Calculated properties

Lu₂C₃N₆ [R-3c], -0.8% uniaxial strain along [1-100] | HSE06 | theoretical direct band gap 5.521 eV
LaSc₂In₂N₅ [C2/m], on the lattice of YSc2In2N5 | HSE06 | theoretical direct band gap 2.401 eV
InGa₃NP₂As [Pmm2], +3% biaxial strain in the (001) plane | HSE06 | theoretical direct band gap 0.747 eV
SnSc4Te7 [P-3m1] | r2SCAN+rVV10 | theoretical direct band gap 0.817 eV
GaNbO4 [I-4] | PBEsol+U | theoretical direct band gap 5.126 eV
Cd4Hg2Se2TeS3 [C2], at 2 GPa | LDA (remark: doubtful: the gap is so narrow that the bands may be crossed or inverted) | theoretical direct band gap 0.066 eV
Zr₃S₂Se₄ [P3m1] | HLE17 | theoretical direct band gap 1.135 eV
InAl₃N₃P [Pm] | HSE06 | theoretical direct band gap 0.916 eV
AgAlO₂ [Pna2₁] | SCAN0 | theoretical direct band gap 3.605 eV
NaYS2 [I41/amd] | AM05 | theoretical direct band gap 2.016 eV
Fr₆H₂BrCl₃ [Cm], +3% biaxial strain in the (100) plane, other dimensions held | HISS | theoretical direct band gap 3.897 eV | strain energy 5.353 meV atom⁻¹ | average in-plane stress (tensile positive) 0.633 GPa
WSTe [R3m], -0.5% biaxial strain in the (0001) plane | optB88-vdW | theoretical direct band gap 1.504 eV
Zr2SSe2Te [Pm] | HSE12 | theoretical direct band gap 0.831 eV
LuScAu₂O₆ [P2/m], +4.5% biaxial strain in the (100) plane | HSE06 | theoretical direct band gap 1.587 eV | strain energy 58.31 meV atom⁻¹ | average in-plane stress (tensile positive) 14.38 GPa
2H-SiC [P6₃mc], +4.5% shear strain between [1-100] and [0001] | LDA | theoretical direct band gap 3.904 eV; vs lab value: unstrained SiC (3C, F-43m): smallest direct gap = 6.0 eV (298 K)
GaAl₃BAs₅ [R3m], -0.75% biaxial strain in the (0001) plane | AM05 | theoretical direct band gap 0.276 eV
AuGaTe₂ [P1], -1% biaxial strain in the (001) plane | HSE06+D3(BJ) | theoretical direct band gap 1.385 eV
Sr2AlTaO6 [C2/m] | PBEsol | theoretical direct band gap 3.604 eV
tetragonal PbTiO₃ [P4mm], +4.5% shear strain between [110] and [001] | HSE06 | theoretical direct band gap 3.964 eV | strain energy 3.823 meV atom⁻¹ | tangential stress 2.030 GPa
MgGaAlSeS₂Te [P1], +0.8% biaxial strain in the (001) plane | r2SCAN+SOC | theoretical direct band gap 2.527 eV
Lu2S2Te [Immm] | TASK | theoretical direct band gap 3.123 eV
Cs₃SO₄F [P-43m] | DD-RSH-CAM | theoretical direct band gap 9.221 eV
PtSSe [C2/m] | optPBE-vdW | theoretical direct band gap 0.899 eV
Sb₂S₂Te [C2/m] | HSE06+D3(BJ) | theoretical direct band gap 1.293 eV